crystal; space group; method; remark; result
Heusler Co₂FeSn; No. 225; DFT (PBEsol); -; "C12 162.0 GPa; C44 87.13 GPa; largest single-site spin moment (m_max) 2.907 μB; Voigt-Reuss-Hill Poisson ratio ν_VRH 0.363; longitudinal wave velocity of the polycrystalline aggregate 5.162 km/s; polycrystalline transverse sound velocity 2.393 km/s"
MnNiRhTa; No. 119; DFT (PBEsol); not the ground state; "C12 165.2 GPa; C13 187.9 GPa; C33 364.8 GPa; C44 119.8 GPa; largest single-site spin moment (m_max) 2.587 μB; Voigt-Reuss-Hill Poisson ratio ν_VRH 0.319"
CrCo2Zn; Fm-3m; DFT (PBEsol); -; "C12 220.6 GPa; C44 133.8 GPa; largest single-site spin moment (m_max) 0.928 μB; Voigt-Reuss-Hill Poisson ratio ν_VRH 0.381"
TiMnPt2; I4/mmm; DFT (PBEsol); -; "C12 155.3 GPa; C13 166.6 GPa; C33 346.9 GPa; C44 128.1 GPa; largest single-site spin moment (m_max) 3.278 μB; Voigt-Reuss-Hill Poisson ratio ν_VRH 0.291"
Fe₂MnRh; No. 139; DFT (PBEsol); doubtful; "C12 172.8 GPa; C13 118.5 GPa; C33 281.9 GPa; C44 150.9 GPa; largest single-site spin moment (m_max) 2.732 μB; Voigt-Reuss-Hill Poisson ratio ν_VRH 0.234"
Ni₃Rh; No. 221; DFT (PBEsol); -; "C12 191.6 GPa; C44 147.5 GPa; largest single-site spin moment (m_max) 0.676 μB; Voigt-Reuss-Hill Poisson ratio ν_VRH 0.304; longitudinal wave velocity of the polycrystalline aggregate 6.050 km/s; polycrystalline transverse sound velocity 3.210 km/s"
Mn₃Pb; No. 221; DFT (PBEsol); not the ground state; "C12 104.9 GPa; C44 97.15 GPa; largest single-site spin moment (m_max) 2.429 μB; Voigt-Reuss-Hill Poisson ratio ν_VRH 0.325"
MnNiYZn; No. 160; DFT (PBEsol); -; "C12 74.98 GPa; C13 47.39 GPa; C33 109.8 GPa; C44 28.30 GPa; largest single-site spin moment (m_max) 3.036 μB; Voigt-Reuss-Hill Poisson ratio ν_VRH 0.311"
MoCuAl2; P4/mmm; DFT (PBEsol); -; "C12 135.4 GPa; C13 130.0 GPa; C33 231.4 GPa; C44 113.6 GPa; largest single-site spin moment (m_max) 0.206 μB; free-carrier plasma energy averaged over all directions 4.807 eV"
Cu₂GaMn; No. 123; DFT (PBEsol); not the ground state; "C12 127.9 GPa; C13 118.9 GPa; C33 225.5 GPa; C44 92.12 GPa; largest single-site spin moment (m_max) 2.542 μB; Voigt-Reuss-Hill Poisson ratio ν_VRH 0.303"
CuNiRh; No. 156; DFT (PBEsol); -; "C12 151.3 GPa; C13 129.4 GPa; C33 377.3 GPa; C44 83.51 GPa; largest single-site spin moment (m_max) 0.674 μB; Voigt-Reuss-Hill Poisson ratio ν_VRH 0.302"
GaNiPd₂; No. 123; DFT (PBEsol); -; "C12 153.9 GPa; C13 172.3 GPa; C33 210.1 GPa; C44 96.84 GPa; largest single-site spin moment (m_max) 0.413 μB; Voigt-Reuss-Hill Poisson ratio ν_VRH 0.355"